Task: estimate the PET-MAD-S 1.6 (machine-learned potential) result for AlBSb2 (R3m).
Answer: mean atomic volume 23.6 Å³/atom

Q: What does DFT-PBEsol give for LuOs2Si2 (I4/mmm)?
A: The mean atomic volume is 16.1 Å³/atom.

Task: estimate the PET-OMat-S (machine-learned potential) result for Ga3N2As (I-4m2).
Answer: mean atomic volume 15.1 Å³/atom

Q: What does DFT-PBEsol give for La3In4Ge (I4/mcm)?
A: The mean atomic volume is 27.3 Å³/atom.